Calculated properties

compound & space group & method & average in-plane electron effective mass [mₑ] \\
\hline
1T-zirconium(IV) sulfide & No. 164 & r²SCAN+rVV10 & 0.55 \\
triclinic Ge$_2$HSi & No. 1 & r²SCAN+rVV10 & 0.13 \\
Ga3AsSe2 & P3m1 & r²SCAN+D4 & 0.14 \\
LaHI2 & R3m & r²SCAN+rVV10 & 1.81 \\